Simulation summary

Ca2Pt7GaP3 (No. 119), neutral Pt monovacancy (V_Pt) (site 3 of 4), 26-atom supercell, referenced to the pure elements | HSE06 (remark: doubtful: it includes the strain energy of another functional's geometry) | formation energy 1.50 eV
BaTiO3 (Amm2), Lu substituting for Ba, 25% Lu | PBEsol | theoretical widest gap near the Fermi level 2.245 eV | theoretical gap between filled and empty levels 0.000 eV [experimental value: undoped BaTiO3 (tetragonal, P4mm): band gap = 3.2 eV (approximate)]
KScTl2I6 (R3), neutral Tl vacancy (site 1 of 2), 30-atom cell | r²SCAN+D3(BJ)-ATM | theoretical widest gap near the Fermi level 2.157 eV | theoretical gap between filled and empty levels 0.136 eV
Sc2SbTe (No. 194) | PBEsol (remark: without LO-TO splitting) | highest zone-center phonon frequency 239 cm⁻¹
MgYPd4Sn2 (No. 166), (11-20)-oriented surface, film thickness 6.9 Å | r²SCAN+D3(BJ)-ATM | theoretical band gap 0.00 eV
HfZr3CN3 (No. 99), neutral antisite Zr on the Hf sublattice (Zr_Hf), 32-atom supercell, referenced to the pure elements | r²SCAN+SOC (remark: doubtful: it includes the strain energy of another functional's geometry) | formation energy -0.11 eV
ScNb2B4 (No. 71), (010)-oriented surface, film thickness 8.4 Å | PBEsol | density of states within about 0.2 eV of the Fermi level 0.643 states/eV per atom
YRhPt2 (No. 123), neutral Y monovacancy (V_Y), supercell of 32 atoms | HISS | density of states within about 0.4 eV of the Fermi level 0.651 states/eV per atom
La2Cr2CSi2 (No. 139), (100)-oriented surface, film thickness 9.9 Å | r2SCAN | surface energy 1.01 J/m²
Ba6Cu3Al2Ga19 (No. 1), dopants on nearby sites | r2SCAN | shortest distance between the two Al atoms 2.670 Å
Ta4RhCo (P4/mcc) | PBEsol | lowest optical phonon at the zone centre (negative if imaginary) 83.12 cm⁻¹
Mo2N3 (No. 8), (010)-oriented surface, film thickness 12.8 Å | HISS | theoretical smallest direct gap 0.548 eV
Pd9ZnBi2 (No. 123), Cd dopant on a Pd site (Cd_Pd) (site 4 of 4), 11.1% Cd substitution | HSE06 | density of states within about 0.4 eV of the Fermi level 0.369 states/eV per atom
Ca5Ga (P4/mmm), (101) surface, 10.9 Å film | r2SCAN | work function 2.79 eV
Au5Cu2InSn8 (No. 2), Pd dopant on a Cu site (Pd_Cu), 1 of 4 replaced | PBEsol | density of states within about 0.4 eV of the Fermi level 0.379 states/eV per atom
Ag2Au6Al (Immm) | r²SCAN+SOC | volume 17.0 Å³ per atom
Ba3Ti2SnO9 (P-3m1), neutral Ba vacancy (site 2 of 2), 30-atom cell, from the pure elements | SevenNet-0 (machine-learned potential) | formation energy 8.32 eV
Mg3Hf2TiN6 (C2/m), (100) surface, 6.6 Å film | r²SCAN+D3(BJ)+SOC | theoretical band gap 1.10 eV
Fe3Pt5 (C2/c), Al substituting for Fe (next to 4 Fe and 8 Pt), 1 in 12 | r²SCAN+rVV10 | density of states within about 0.4 eV of the Fermi level 0.573 states/eV per atom | spin polarisation near the Fermi level -43.62 % | net spin moment of the cell 42.89 μB | largest spin moment on one atom 3.420 μB
Ba2AgZn3 (No. 69), Li dopant on an Ag site (Li_Ag), 1 of 4 replaced | HSE06 | density of states within about 0.4 eV of the Fermi level 0.647 states/eV per atom
MnNi2Zn (I4/mmm), (100) surface, 5.6 Å film | HSE06 (remark: doubtful) | work function 4.31 eV
LaYAgCu (No. 99), (110)-oriented surface, film thickness 7.5 Å | HSE06 | theoretical band gap 0.00 eV
V2S (P4/nmm), sheet, 2 layers | vdW-DF2 | work function 4.62 eV
AuGeTe4, (100) slab, thickness: approx. 10 Å, indexing: ordered cell, substitution: S for outermost Te | HSE06 | work function 6.04 eV